Simulation summary

* ScAu₂Zn₂Ga [P3̄m1]: r²SCAN ρλ along the worst axis 13.9 ×10⁻¹⁶ Ω m²
* Y2Ni4PdAs3 [P-4m2]: r²SCAN reflectance at 450 nm 44 %, reflectance at 550 nm 47 %, reflectance at 633 nm 51 %, reflectance at 650 nm 51 %
* K₂HgCdF₆ [P2₁/c]: r²SCAN splitting of the top two valence bands 0.00 eV
* PtSc₆S₄ [Cmcm]: r²SCAN intraband plasma frequency 2.49 eV, root mean square (RMS) electron velocity on the Fermi surface 3.14 ×10⁵ m/s, ρ·λ 27.2 ×10⁻¹⁶ Ω m², lowest plasma frequency ω_p 1.92 eV, ħω_p (max) 3.14 eV, ρλ along the most favorable axis 18.7 ×10⁻¹⁶ Ω m²
* Cr₃FeAs₄ [P2/m]: r²SCAN electron occupation of the 3d subshell per chromium atom 4.9, E_F-referenced center of mass of the occupied Cr 3d partial DOS -2.35 eV, electron occupation of the 3d subshell per iron atom 6.5, E_F-referenced center of mass of the occupied Fe 3d partial DOS -3.43 eV, electron occupation of the 4s subshell per arsenic atom 1.6, E_F-referenced center of mass of the occupied As 4s partial DOS -11.40 eV
* Ca₂SiTe₄ [Pnma]: r2SCAN+rVV10 avg. Bader charge (Ca) 1.48 e, avg. Bader charge (Si) 0.98 e, avg. Bader charge (Te) -0.98 e
* Fr₂PtPo₂ [Immm]: r2SCAN+rVV10 energy above the convex hull 0.0 meV atom⁻¹, volumetric mass density 8.51 g/cm³, formation enthalpy with spin-orbit coupling -0.656 eV/atom
* Sr2PtCuGa4 [Amm2]: r²SCAN electric field gradient V_zz at Cu -1.76 ×10²¹ V/m², η_Q(Cu) 0.43, abs(C_Q) for Cu 9.36 MHz, position of the highest-frequency peak in the copper NQR spectrum 4.82 MHz